Computed values

Within LAK on r2SCAN geometries, an O atom (bonded to 2 In and 2 Zn at 1.93 to 2.21 Å) in amorphous phase of In-Ga-Zn-O with 1:1:2 cation stoichiometry (sample 6, generated by quenching, no defect introduced) (remark: such values missed their lab check; a learned potential made the glass) is found to have a ¹⁷O quadrupole coupling C_Q (eQV_zz/h) of -2.16 MHz.
An O atom (bonded to 1 Ga and 3 Zn; to 1 Ga and 2 Zn without the defect; 3.68 Å from the defect) at an O vacancy holding two H (charge +2; as one H on metal and a hydroxyl; the missing O was bonded to 1 In, 1 Ga and 2 Zn; nearest metals Ga at 1.8 Å, Zn at 2.1 Å, In at 2.3 Å, Zn at 2.5 Å and Zn at 3.3 Å) in amorphous InGaZnO4 generated with a cooling rate of 270 K/ps was studied in DFT-r2SCAN (remark: such values missed their lab check; a learned potential made the glass), where its ¹⁷O quadrupole coupling C_Q (eQV_zz/h) equals -3.93 MHz and its asymmetry parameter η of the electric field gradient tensor equals 0.49.
An O atom (bonded to 2 Ga and 1 Zn; 3.86 Å from the defect) at interstitial H (charge +1; as a hydroxyl; nearest metals Ga at 2.3 Å, Zn at 2.3 Å, Ga at 2.4 Å, Ga at 2.6 Å and Zn at 2.8 Å) in amorphous Ga-Zn oxide (Ga:Zn = 1:1) was studied in DFT-r2SCAN (remark: such values missed their lab check; a learned potential made the glass), where its ¹⁷O quadrupole coupling C_Q (eQV_zz/h) equals 6.31 MHz and its asymmetry parameter η of the electric field gradient tensor equals 0.62.
Within LAK on r2SCAN geometries, an O atom (bonded to 1 In and 2 Zn; 2.22 Å from the defect) at an O vacancy (charge +2; the missing O was bonded to 3 In and 2 Zn; nearest metals In at 2.0 Å, In at 2.4 Å, Zn at 2.5 Å, Zn at 2.7 Å and In at 2.7 Å) in amorphous In-Zn-O with In:Zn = 1:1 (remark: such values missed their lab check; a learned potential made the glass) is found to have a ¹⁷O quadrupole coupling C_Q (eQV_zz/h) of 3.80 MHz.
Within r2SCAN with semicore states, an O atom (bonded to 1 In, 1 Ga and 1 Zn at 1.80 to 2.19 Å) in amorphous phase of In-Ga-Zn-O with 1:3:2 cation stoichiometry (sample 2, generated by quenching, no defect introduced) (remark: such values missed their lab check; a learned potential made the glass) is found to have a ¹⁷O quadrupole coupling C_Q (eQV_zz/h) of 5.21 MHz.
An O atom (bonded to 2 In and 1 Zn; 3.64 Å from the defect) at an O vacancy (charge +2; the missing O was bonded to 1 In, 1 Ga and 1 Zn; nearest metals In at 2.2 Å, Zn at 2.3 Å, Ga at 2.8 Å, Zn at 3.1 Å and Zn at 3.4 Å) in amorphous phase of In-Ga-Zn-O with 1:1:4 cation stoichiometry was studied in LAK on r2SCAN geometries (remark: such values missed their lab check; a learned potential made the glass), where its ¹⁷O quadrupole coupling C_Q (eQV_zz/h) equals 4.53 MHz.
Within DFT-r2SCAN, an O atom (bonded to 3 Ga; 3.74 Å from the defect) at interstitial H (charge +1; as a hydroxyl; nearest metals Ga at 2.5 Å, Zn at 2.6 Å, Ga at 2.8 Å, Ga at 3.4 Å and Zn at 3.5 Å) in amorphous Ga-Zn-O with Ga:Zn = 5:1 (remark: such values missed their lab check; a learned potential made the glass; includes a lasting rearrangement of the glass) is found to have a ¹⁷O quadrupole coupling C_Q (eQV_zz/h) of 5.60 MHz and an asymmetry parameter η of the electric field gradient tensor of 0.62.
An O atom (bonded to 3 In at 2.05 to 2.20 Å) in amorphous In-Ga-Zn oxide (In:Ga:Zn = 3:2:1) (defect-free, quenched sample 1) was studied in DFT-r2SCAN (remark: such values missed their lab check; a learned potential made the glass), where its ¹⁷O quadrupole coupling C_Q (eQV_zz/h) equals 3.94 MHz and its asymmetry parameter η of the electric field gradient tensor equals 0.75.